| Crystal | Symmetry | System | experiment | Functional | Formation energy [eV per atom] |
|---|---|---|---|---|---|
| Sc7Ir2Te2 | Imm2 | - | - | r²SCAN | -0.98 |
| Sc16Cu32Ga15P | Im-3m | - | - | r²SCAN | -0.39 |
| Y2ZnS4 | Fd-3m | - | - | r²SCAN | -1.95 |
| CaBe2N2 | I4/mcm | - | - | r²SCAN+rVV10 | -1.32 |
| CsK2BS3 | Pmmn | - | - | r²SCAN+rVV10 | -1.21 |
| SrCa3Sn4O12 | Pm | - | - | r²SCAN+rVV10 | -2.57 |
| cadmium thiogermanate (Cd4GeS6) | Cc | - | - | r²SCAN+rVV10 | -0.69 |
| LuY17Bi6O36 | P1 | - | - | r²SCANh | -3.14 |
| AgZnAl | Amm2 | - | - | r²SCAN | 0.00 |
| NbCo2B4 | Immm | - | - | r²SCAN | -0.48 |
| cadmium germanium phosphide chalcopyrite | - | - | formation enthalpy = -97.2 kJ/mol | r²SCAN+rVV10 | -0.16 |
| Sr8Sb4OF2 | I4/mmm | - | - | r²SCAN+rVV10 | -2.13 |
| SrAs3 | C2/m | - | - | HSE06 | -0.66 |
| Ta4GaSi | P4/mcc | - | - | r²SCAN | -0.47 |
| Ba2Nb5O9 | P4/mmm | - | - | r²SCAN | -2.82 |
| Zr4BN3 | Pm-3m | - | - | r²SCAN+rVV10 | -1.73 |
| GdPdIn | P-62m | - | - | r²SCAN | -0.86 |
| BaFe3As3 | P21/m | - | - | r²SCAN | -0.47 |
| magnesium orthovanadate (Mg3V2O8) | C2/m | - | - | r²SCAN | -2.72 |
| YInSe3 | R3m | - | - | rev-vdW-DF2 | -1.20 |
| Cu20O8(AsO4)7(PO4) | P1 | - | - | r²SCAN+U | -1.14 |
| Ti3C2Sb | P63/mmc | - | - | PBEsol | -0.83 |
| Cs2Cu2SnTe4 | Ibam | - | - | r²SCAN+rVV10 | -0.59 |
| Mg2HfS4 | Cmmm | no spin | - | r²SCAN | -1.72 |